Calculated properties

WC predicts that Pd1 Si1 Ti1 in #216 has a calculated bandgap of 0.78 eV. WC gives MoN (molybdenum mononitride) in #194 an electronic DOS in a window of about ±0.4 eV centered on the Fermi energy of 0.418 states/eV per atom. PET-OMAD-S (machine-learned potential) predicts that the Nb1 O8 Ta1 W2 (010) surface in #35 (d_slab = 3.5 Å) has a specific surface energy of 1.27 J/m^2. LDA predicts that a freestanding sheet of tetradymite-type Bi2Se2Te (2-layer-thick film) has a conduction band minimum below the vacuum level of 5.10 eV. Measurements on Sc0.5Ti0.5B2 (alloy, P6/mmm) find a Debye temperature of 1060 K (calorimetric). PET-OMat-S (machine-learned potential) gives B4 Sc1 Ti1 in #71 a Debye temperature derived from elastic moduli of 1158 K. As measured, Ni (Fm-3m) has a mean surface energy of 1.9 J/m². EAM (force field) predicts that the fcc nickel (001) surface (d_slab = 10.4 Å) has a specific surface energy of 1.57 J/m^2. HSE03 gives a neutral Sn-on-Si antisite (site 2 of 2) in SnGe3Si2N8 in Pm (42-atom cell) a calculated max. energy gap near EF of 3.339 eV and a calculated HOMO-LUMO energy gap ΔEHL of 3.339 eV. Measurements on CdS (P63mc) find an electron affinity of 4.5 eV. revPBE+D3(BJ) predicts that the wurtzite cadmium sulfide (10-10) surface (d_slab = 14.3 Å) has a conduction band minimum below the vacuum level of 4.24 eV. GGA-PBE predicts that ordered Ge0.5Si0.5O2 in #9 has a volume of 16.1 Å³/atom. RPBE gives the ordered NiP0.5As0.5 (010) surface in #12 (d_slab = 8.7 Å) an electronic DOS in a window of about ±0.2 eV centered on the Fermi energy of 0.461 states/eV per atom. PBE+D3(BJ) gives a neutral bismuth-on-tellurium antisite (site 3 of 3) in BiTe (bismuth monotelluride) in #164 (36-atom host supercell) an average outward displacement of the defect's nearest neighbors of -0.030 angstrom and a maximum atomic displacement in the host lattice of 0.047 angstrom. rSCAN gives the Bi1 K1 Zn1 (100) surface in #129 (d_slab = 9.4 Å) a calculated bandgap of 0.00 eV. r2SCAN+rVV10 predicts that the Bi1 K1 Mg1 (100) surface in #129 (d_slab = 12.2 Å) has a conduction band minimum below the vacuum level of 2.94 eV. optB88-vdW gives a neutral Hf-on-Ta antisite (site 3 of 3) in Hf2Ta3NbC6 in Pm (24-atom cell, from the pure elements) (remark: doubtful: it includes the strain energy of another functional's geometry) a formation energy of -0.83 eV. PBE+D3(BJ) predicts that Mo1 S3 Se1 W1 in #6 has a volume of 17.9 Å³/atom. GGA-PBE predicts that Ge1 Mg1 O6 Sn2 in #146 has a volume of 12.7 Å³/atom. GGA-PBE gives the In1 S2 Ta1 (11-20) surface in #187 (d_slab = 8.2 Å) a calculated bandgap of 0.00 eV. GGA-PBEsol predicts that the trigonal tellurium (0001) surface (d_slab = 10.0 Å) has a specific surface energy of 0.50 J/m^2. GGA-PBEsol gives ZrSiO4 (zirconium silicate) in #5 a mean Zr–neighbor distance (4 nearest neighbors) of 2.010 angstrom. r²SCAN gives the Ge1 Hf1 O7 Sc2 (010) surface in #8 (d_slab = 8.8 Å) an ionisation energy of 7.00 eV. r²SCAN predicts that a sheet of Sb2Se3 has a calculated max. energy gap near EF of 1.126 eV and a calculated HOMO-LUMO energy gap ΔEHL of 1.126 eV. GGA-PBE predicts that InAlPAs in P3m1 has a unit cell dimension a of 4.108 angstrom and a c lattice constant of 6.792 angstrom. r²SCAN gives a neutral tantalum vacancy in alumotantite (aluminum tantalate) (48-site supercell, all Δμ = 0 relative to the elemental phases) a formation energy of 18.49 eV. MACE-MPA-0+D3(BJ) (machine-learned potential) predicts that Li substituting for Ag in AgCu3O2 in R-3m (1 in 4) has a substitution energy E_sub of -2.57 eV. GGA-PBE gives Al1 As3 Ga2 In3 P3 in #157 a unit cell dimension a of 7.126 angstrom, a c lattice constant of 6.823 angstrom, a density of 4.586 g cm⁻³, a mean NN distance of 2.503 angstrom and a smallest interatomic separation of 2.469 angstrom. SCAN gives ordered Ta0.8Nb0.2C in #166 (remark: doubtful: it includes the strain energy of another functional's geometry) a formation energy from the elements of -0.61 eV/atom. When Ti3AlC (Pm-3m) is measured, a = 4.16 Å (perovskite). GGA-PBEsol gives perovskite Ti3AlC a unit cell dimension a of 4.143 angstrom. GGA-PBEsol gives Al substituting for Hg in Cs2HgS2 in P21/c (1 in 6) (remark: doubtful: the moment doesn't fit the electron count, so bands are partly filled on this k-mesh) a M_tot per cell of 0.751 μB and a largest local spin magnetic moment μ_spin of 0.065 μB. PW91 predicts that FeCoNi in P3m1 has a calculated bandgap of 0.00 eV. LDA gives B3 Ga2 N2 P3 in #8 a volume of 11.8 Å³/atom. SevenNet-l3i5 (machine-learned potential) gives Br4 N4 Nb3 Ta1 in #156 (remark: doubtful: it includes the strain energy of another functional's geometry) an excess enthalpy over a mechanical mixture of P3m1 NbNBr and P3m1 TaNBr of -6.629 meV atom⁻¹. r²SCAN predicts that the modified-fluorite ruthenium dioxide (110) surface (d_slab = 5.1 Å) has an electronic DOS in a window of about ±0.2 eV centered on the Fermi energy of 0.560 states/eV per atom.